Computed values

Crystal & System & Theory & Remark & Isotropic part of the ⁸⁹Y hyperfine tensor [MHz] & Y-89 axial HFCC b (A∥ = a$_{iso}$ + 2b) [MHz] \\
\hline
bixbyite O$_{3}$Y$_{2}$ & Cl at the O position, charge 0, spin 1/2, about C1 symmetry, nucleus: Y with 6 O at 2.27 to 2.34 Å, 3.62 Å from the atom with the most spin & DD-PBE0 on HSE06 geometries & hardly checked against measurements for such a metal; the orbital term is left out, and may be large; the isotropic part lacks core polarization & -23.0 & -1.41 \\